We ran rev-vdW-DF2 on a neutral vacancy on the bromine sublattice (next to 3 Cd) in CdMnBr4 (cadmium manganese bromide) (space group #166) (24-atom cell) (remark: doubtful: the moment doesn't fit the electron count, so bands are partly filled on this k-mesh) and found that its net spin magnetization integrated over the cell is 20.55 Bohr magnetons and its largest local spin magnetic moment μ_spin is 4.416 Bohr magnetons.